DFT results

When Hf3Ir (I-42m, #121) is calculated with r²SCAN, from the Fermi surface, the mean plasma frequency is 1.75 eV. When LaNbO4Sr (I4mm, #107) is calculated with r²SCAN+rVV10, from the Fermi surface, the mean plasma frequency is 2.59 eV. We ran r²SCAN+rVV10, from the Fermi surface on As3Na2Ni3 (P-6m2, #187) and found that its mean plasma frequency is 3.29 eV. We ran r²SCAN, from the Fermi surface on ZrCoAl (P-62m) and found that its mean plasma frequency is 2.68 eV. We ran r²SCAN, from the Fermi surface on As2CoMn (P-3m1, #164) and found that its mean plasma frequency is 4.83 eV. When CsNb6Se8 (P-3) is calculated with r²SCAN+rVV10, from the Fermi surface, the mean plasma frequency is 2.00 eV. When LaPtH3 (Cmcm) is calculated with r²SCAN+rVV10, from the Fermi surface, the mean plasma frequency is 4.67 eV. We ran r²SCAN, from the Fermi surface on GePaSb (P4/nmm, #129) and found that its mean plasma frequency is 3.48 eV. When ordered Ta0.5Nb0.5B2 (P6/mmm, #191) is calculated with r²SCAN, from the Fermi surface, the mean plasma frequency is 8.74 eV. When B6Rh2Ru4Ta3 (P1, #1) is calculated with r²SCAN, from the Fermi surface, the mean plasma frequency is 1.58 eV. When Pd6S (P-31c) is calculated with r²SCAN+rVV10, from the Fermi surface, the mean plasma frequency is 3.42 eV. When Au3K2 (Immm, #71) is calculated with r²SCAN, from the Fermi surface, the mean plasma frequency is 4.21 eV. When AsMnPd (P-62m, #189) is calculated with r²SCAN, from the Fermi surface, the mean plasma frequency is 3.38 eV. When L12 Co3Ti is calculated with r²SCAN, from the Fermi surface, the mean plasma frequency is 4.67 eV. We ran r²SCAN+rVV10, from the Fermi surface on KS4Ta2 (Pmm2, #25) and found that its mean plasma frequency is 2.06 eV. When Nd4As5Te3 (Pm) is calculated with r²SCAN+rVV10, from the Fermi surface, the mean plasma frequency is 1.89 eV. We ran r²SCAN, from the Fermi surface on B2Rh2Ta (P31, #144) and found that its mean plasma frequency is 1.76 eV. We ran r²SCAN, from the Fermi surface on BeHLaSi (P4/nmm, #129) and found that its mean plasma frequency is 2.56 eV. We ran r²SCAN+rVV10, from the Fermi surface on Al5GeNa (P4/nmm, #129) and found that its mean plasma frequency is 6.37 eV. We ran r²SCAN+rVV10, from the Fermi surface on Pb4Se8Ta5Te2 (R3m, #160) and found that its mean plasma frequency is 3.68 eV. When FeIr3 (Pm-3m, #221) is calculated with r²SCAN, from the Fermi surface, the mean plasma frequency is 5.01 eV. We ran r²SCAN, from the Fermi surface on CoLa4PaRu (Cc, #9) and found that its mean plasma frequency is 1.81 eV. When MgRu2Y3 (P4/mmm, #123) is calculated with r²SCAN+rVV10, from the Fermi surface, the mean plasma frequency is 4.41 eV. We ran r²SCAN+rVV10, from the Fermi surface on Nb8Pd (Fmmm, #69) and found that its mean plasma frequency is 6.23 eV.